DFT results

Within HSE06, K2CaGe2S4 (C2/m) is found to have a calculated energy band gap of 1.41 eV.

Within HSE06, Y2NiAuC (P4/mmm) is found to have a calculated energy band gap of 0.00 eV.

Within r2SCAN, SnPb5Te6 (P-31m) is found to have a calculated energy band gap of 0.00 eV.

Sr2Ru4Ge2AsP (Amm2) ((100) in-plane biaxial strain of +1%) was studied in AM05, where its calculated energy band gap equals 0.00 eV.